DFT results

Formula; Space group; Case; Theory; Remark; Result
bare Ru(0001); -; "C atom (bonded to 3 H and C; one of 2 alike) of intact adsorbed SiMe3(NEt2), coverage 0.99 per nm²"; r2SCAN on r2SCAN+rVV10 geometries; -; "atoms-in-molecules (AIM) charge on C in the ground state 0.03 e; range (max − min) of C 1s shifts over like atoms in the initial-state approximation 0.05 eV"
OH-terminated amorphous Ta2O5 (4.7 OH nm⁻²); -; "HfCl4 adsorbed on a full inhibitor layer of trimethoxy(propyl)silane (bound by Si(nPr)(OMe)3 + H* → SiC5H13O2* + CH4O; 1.6 per nm²), less one molecule per cell,, 1.27 nm² supercell, gas pressure 10 Pa"; transition-state theory on HSE06-D3(BJ)//r2SCAN+rVV10; "not checked against measurements; one patch of a glass that a learned potential made; the slab has a lower form; with estimated vibrations"; common logarithm of the fraction of sites occupied by the intact molecule at equilibrium at 250 °C, disregarding reactions 0.0
clean (110)-oriented GaAs surface; -; "surface Ga atom (bonded to 3 As, and to O of the adsorbate; 0.5 Å below the adsorbate-free surface's top heavy atom) beside intact adsorbed acetic acid, at a coverage of 0.74/nm²"; r2SCAN on r2SCAN+rVV10 geometries; -; "atoms-in-molecules (AIM) charge on Ga in the ground state 0.88 e; atoms-in-molecules (AIM) charge on Ga with the core vacancy present and its charge counted 0.85 e"
Ru2SrGe2; I4/mmm, No. 139; r2SCAN-optimized geometry; GGA-PBEsol; -; "resistivity–mean free path product for transport along a, constant-λ approximation 25.8 ×10⁻¹⁶ Ω m²; resistivity–mean free path product for transport along c, constant-λ approximation 28.6 ×10⁻¹⁶ Ω m²; ratio λ/⟨σ⟩ of mean free path to direction-averaged conductivity (constant λ) 26.7 ×10⁻¹⁶ Ω m²"
the gas-phase reaction Hf(nBu)(NMe2)3 → HfH(NMe2)3 + C4H8; -; C4H8: 1-butene; transition-state theory on ωB97M-V//PBE0-D3(BJ); not checked against measurements; "log10(k∞/s⁻¹) at 200 °C -2.0; log10(k∞/s⁻¹) at 300 °C 0.6; log10(k∞/s⁻¹) at 400 °C 2.4"
SiO2(101) (α-cristobalite, 4.9 single silanols/nm²); -; band of the symmetric Si-H stretch of SiH2 bonded to I and O (one mode per cell) at the reacting site before the step O-SiH2I* + H2O → O-SiH2(OH)* + HI (earlier: SiH2I2 binds at O-H and loses I as HI), supercell cross-section 1.6 nm²; rev-vdW-DF2; such values missed their lab check in r2SCAN+rVV10; harmonic frequency 2191 cm-1
AlN(10-10), with one NH2 on each top Al and one H on each top N, after adsorbing 4.3 HF per nm²; -; 0.93 nm^2 surface supercell; r2SCAN+rVV10; from a provisional projection; "average ICOHP of the H-N bonds for added H coordinated to 1 N -8.92 eV; mean ICOBI per H–N bond, added H with 1 N neighbors 0.87"
the gas-phase dissociative ionization e⁻ + In(O)H → InO + H⁺ + 2 e⁻; -; -; r2SCAN-D4//ωB97X-D3(BJ); not checked against measurements; thermochemical threshold Eth(0 K) 16.13 eV